We ran SevenNet-0+D3(BJ) (machine-learned potential) on CdS$_{2}$Se$_{2}$Zn$_{3}$ (Cmm2) (+2.4% biaxial strain in the (100) plane) and found that its cell volume per atom is 23.0 Å^3/atom.
We ran DFT (PBEsol) on a two-dimensional (2D) nanosheet of BiS$_{2}$Se$_{2}$Ta (remark: doubtful) and found that its work function Φ is 5.51 eV.
We ran MACE-MPA-0+D3(BJ) (machine-learned potential) on PtS$_{4}$Zr (P2/m) (+2% uniaxial strain along [001]) and found that its cell volume per atom is 20.5 Å^3/atom.
When Pt3NiTe4 (R3m) is calculated with r2SCAN+rVV10, the electronic density of states near the Fermi level (within about 0.2 eV) is 0.463 states/eV per atom.
We ran DFT (r2SCAN) on AlInN$_{2}$ (P3m1) and found that its orientationally averaged effective hole mass (harmonic average) is 0.493 mₑ, its G$_{Hill}$ is 81.89 GPa, its Young's modulus (Voigt–Reuss–Hill average) is 211.5 GPa, its elastic modulus C$_{11}$ is 278.2 GPa and its elastic modulus C$_{12}$ is 111.5 GPa.
We ran DFT (PBE) on GeSSc$_{2}$Te$_{3}$ (Imm2) and found that its formation energy from the elements is -0.88 eV atom⁻¹.
We ran DFT (r2SCAN) on CdLi (Pm-3m) (at 1 GPa) and found that its electronic density of states near the Fermi level (within about 0.2 eV) is 0.295 states/eV per atom, its average band velocity magnitude at E$_{F}$ is 12.04 10⁵ m/s, its G$_{Hill}$ is 20.89 GPa, its Young's modulus (Voigt–Reuss–Hill average) is 52.89 GPa, its elastic modulus C$_{11}$ is 47.52 GPa and its elastic modulus C$_{12}$ is 32.78 GPa.
We ran Stillinger-Weber (force field) on HgTe$_{2}$Zn (P-4m2) (-1.5% biaxial strain in the (110) plane) (remark: without LO-TO splitting) and found that its top zone-centre optical mode is 263 cm-1.
When Al$_{2}$AsB$_{2}$N$_{3}$ (R3m) (at 1 GPa) is calculated with DFT-LDA, the cell volume per atom is 9.9 Å^3/atom.
We ran DFT (PBE) on CNTaTi (R3m) and found that its cell volume per atom is 10.4 Å^3/atom.
When HfO$_{8}$Ti$_{2}$V (P-4m2) (+1.2% biaxial strain in the (001) plane) is calculated with DFT (PBEsol), the cell volume per atom is 11.8 Å^3/atom.
We ran DFT (PBEsol) on Si$_{4}$TaW (Cmmm) (-1.5% uniaxial strain along [001]) (remark: without LO-TO splitting) and found that its top zone-centre optical mode is 406 cm-1.
When Ba$_{3}$O$_{9}$Ti$_{2}$Zr (Amm2) is calculated with DFT (PBE), the unit cell dimension a is 12.12 Å, the b is 5.907 Å, the lattice parameter c is 5.961 Å, the mass per unit volume is 5.781 g/cc, the ⟨d$_{NN}$⟩ is 2.115 Å and the shortest Ba nearest-neighbour distance is 2.787 Å.
We ran DFT (PBEsol) on LuO$_{3}$Y (P3m1) (+2.4% uniaxial strain along [0001]) and found that its lowest optical-branch frequency at the BZ center (negative for an imaginary mode) is 118.4 cm-1, its ⟨ε$_{∞}$⟩ is 4.420, its n$_{∞}$ (orientational average) is 2.102 and its Δn (n$_{e}$ − n$_{o}$) is -0.050.
When PdPtV$_{6}$ (Pm-3) (+0.75% biaxial strain in the (001) plane) is calculated with DFT (PBEsol), the cell volume per atom is 13.5 Å^3/atom.
We ran DFT (PBEsol) on a two-dimensional (2D) nanosheet of SSb$_{2}$SeTe (remark: doubtful) and found that its ionization energy is 5.84 eV.
We ran DFT (PBE) on Ca$_{2}$O$_{6}$Pd$_{3}$Sr (P2/m) (on the lattice of SrCa2Cu3O6) and found that its ⟨d$_{NN}$⟩ is 2.096 Å and its average of the 4 shortest interatomic distances from the Pd site is 1.953 Å.
When HfN$_{2}$Ti (P4/mmm) (on the lattice of HfZrN2) is calculated with DFT (r2SCAN), the bulk modulus is 182 GPa.
When Br$_{3}$ClLi$_{4}$ (Pm-3m) (+3.38% shear strain between [001] and [110]) is calculated with DFT (PBE), the ⟨d$_{NN}$⟩ is 2.716 Å, the shortest Li nearest-neighbour distance is 2.716 Å and the maximum first-shell Li–neighbour separation r$_{max}$ is 2.716 Å.
When FeSi-type RuSi (+1.5% biaxial strain in the (001) plane, other dimensions held) is calculated with CHGNet 0.3.0 (machine-learned potential), the E$_{strain}$ is 4.586 meV atom⁻¹ and the average in-plane normal stress (+ tensile, − compressive) is 3.503 GPa.
We ran PET-OMAD-S (machine-learned potential) on CdCl$_{3}$K (Pm-3m) and found that its bulk modulus is 34 GPa.
We ran DFT (PBEsol) on MnNi (Amm2) (at 15 GPa) and found that its electronic density of states near the Fermi level (within about 0.4 eV) is 1.289 states/eV per atom and its largest local magnetic moment (spin contribution) is 1.351 μ_B.
We ran HSEsol on AuCl$_{6}$Cs$_{2}$Mn (P-3m1) (at 8 GPa) and found that its calculated VBM–CBM gap is 0.00 eV.
We ran DFT (PBE) on Ag$_{2}$Sn$_{3}$ (P-3m1) (-3% uniaxial strain along [11-20]) and found that its unit cell dimension a is 4.708 Å, its lattice parameter c is 6.735 Å, its mass per unit volume is 7.547 g/cc, its ⟨d$_{NN}$⟩ is 2.907 Å, its shortest Sn nearest-neighbour distance is 2.889 Å and its maximum first-shell Sn–neighbour separation r$_{max}$ is 3.729 Å.
When Al$_{2}$Ga$_{2}$GeO$_{8}$ (C2/m) (at 6 GPa) is calculated with DFT (PBEsol), the calculated VBM–CBM gap is 3.27 eV.
When CHf$_{3}$N$_{4}$Zr$_{2}$ (R3m) (on the lattice of Hf3Ti2CN4) is calculated with AM05 (remark: doubtful), the electronic density of states near the Fermi level (within about 0.2 eV) is 0.289 states/eV per atom.
We ran PW91 on PbS$_{3}$Ti (Pm-3m) (at 3 GPa) and found that its electronic density of states near the Fermi level (within about 0.2 eV) is 0.302 states/eV per atom.
We ran DFT (PBEsol) on marcasite-type As$_{2}$Ru (at 4 GPa) and found that its maximum first-shell Ru–neighbour separation r$_{max}$ is 2.453 Å and its volume change is -2.239 %.
When MoN$_{2}$W (P-3m1) is calculated with AM05 (remark: doubtful: it includes the strain energy of another functional's geometry), the relative energy vs. Cm ordering is 8.242 meV atom⁻¹.
We ran PBE+D3(BJ) on ClNa (Fm-3m) (on the lattice of NaBr) (remark: without LO-TO splitting) and found that its top zone-centre optical mode is 109 cm-1. As measured, unstrained ClNa (rock salt, Fm-3m) has a zone-centre TO phonon of 165 cm⁻¹.
When Ba$_{3}$O$_{2}$Se (I4/mmm) (on the lattice of Ba3O2S) is calculated with DFT (PBEsol), the calculated minimum direct band gap is 1.435 eV.
When AlGaAs2 (Pm) is calculated with GFN1-xTB (tight binding), the cell volume per atom is 22.8 Å^3/atom.